Simulation summary

## amorphous HfO2 with 6.7 OH per nm², reaction BuNH2 → C4H10N* + H* (by N-H scission; BuNH2 = butylamine), 1.19 nm² cell
r2SCAN+rVV10 results
remark: one patch of a glass that a learned potential made
partial charge of the reacting Hf atom at the transition state from Bader analysis: 2.71 e
partial charge of the reacting O atom at the transition state from Bader analysis: -1.26 e
partial charge of the reacting N atom at the transition state from Bader analysis: -1.31 e
partial charge of the reacting H atom at the transition state from Bader analysis: 0.60 e